formula & symmetry & case & theory & result \\
\hline
RuIrO$_{4}$ & Pmn2$_{1}$ & -1.2% biaxial strain in the (001) plane & r2SCAN & a-axis lattice constant 3.109 Å; b-axis lattice constant 8.884 Å; lattice parameter c 4.573 Å; crystal density 9.394 g/cm3; nearest-neighbor distance averaged over all atoms 1.946 Å; minimum first-shell coordination distance d$_{min}$ of O 1.923 Å \\
Ga2AlPTe3 & Cm & - & r2SCAN & heat of formation -0.4 eV per atom \\